DFT results

Pb2HfSnO6 (Pmm2) was studied in DFT (PBE), where its atomic volume equals 14.4 Å^3/atom.
Within PET-OMat-S (machine-learned potential), In2GaAlO6 (P-6m2) is found to have an atomic volume of 11.6 Å^3/atom.
Within PBE+D3(BJ), CdZnS2 (P3m1) (under uniaxial strain of -1.2% in the [1-100] direction) is found to have an atomic volume of 22.4 Å^3/atom.
Within DFT (PBEsol), Mg4S3Te (P3m1) is found to have an atomic volume of 24.9 Å^3/atom.
Within PBE+D3(BJ), H2Sb2HfO6 (P-3m1) (at 6 GPa) is found to have an atomic volume of 11.9 Å^3/atom.
Within DFT (PBEsol), HgZn3S3Te (Cm) (under uniaxial strain of +1.5% in the [001] direction) is found to have an atomic volume of 22.7 Å^3/atom.
Within r2SCAN+D4, InAlAsSb (P3m1) is found to have an atomic volume of 28.6 Å^3/atom.
Within DFT (r2SCAN), Ti3AlC (Pm-3m) is found to have an atomic volume of 14.5 Å^3/atom.